{"formula": "ZnGe₂", "sg": "Fm3̄m", "xc": "PET-OMat-S (machine-learned potential)", "remark": "without LO-TO splitting", "highest phonon wavenumber at q = 0 (without LO–TO splitting) [1/cm]": 153}
{"formula": "Ag2Al5", "sg": "C2/m", "xc": "r²SCAN", "mass per unit volume [g/cc]": 5.035, "mean nearest-neighbour (NN) spacing [Å]": 2.803, "unit-cell edge length a [Å]": 8.989, "b-axis lattice constant [Å]": 4.018, "unit-cell parameter c [Å]": 6.453, "∠(a, c) of the conventional cell [deg]": 97.04}
{"formula": "Tl₂Se₅", "sg": "I4/m", "xc": "GGA-PBEsol", "remark": "without LO-TO splitting", "highest phonon wavenumber at q = 0 (without LO–TO splitting) [1/cm]": 202}
{"formula": "PdZnAgCu", "sg": "P4mm", "xc": "HSE", "remark": "doubtful: it relaxed to a cell whose proportions differ from the given one's by over 8%", "DOS within ~0.2 eV of EF [states/eV per atom]": 0.259, "average electron speed at the Fermi level [10⁵ m/s]": 9.822, "elastic modulus C11 [GPa]": 108.3, "elastic modulus C12 [GPa]": 114.2, "elastic modulus C13 [GPa]": 109.1, "elastic modulus C33 [GPa]": 135.0}
{"formula": "Y₂GeO₅ (yttrium oxyorthogermanate)", "sg": "Cmc2₁", "case": "+2% equibiaxial strain in (001)", "xc": "SevenNet-l3i5 (machine-learned potential)", "ΔE vs. the undeformed cell [meV per atom]": 7.069, "average in-plane stress (tensile positive) [GPa]": 3.882}
{"formula": "Be4Se3O", "sg": "Amm2", "xc": "AM05", "remark": "doubtful", "average ε∞": 5.747, "directionally averaged long-wavelength refractive index": 2.397}
{"formula": "ScBiO₄", "sg": "Cmmm", "xc": "GGA-PBEsol", "VRH shear modulus G [GPa]": 72.72, "isotropic Young's modulus in the Voigt–Reuss–Hill (VRH) scheme [GPa]": 189.3, "ν (Hill average)": 0.302, "longitudinal sound speed in the polycrystalline material [km/s]": 6.117, "transverse elastic wave velocity in the polycrystal [km/s]": 3.260}
{"formula": "CsLi2Sb", "sg": "Pmmn", "xc": "LDA", "theoretical bandgap [eV]": 0.68}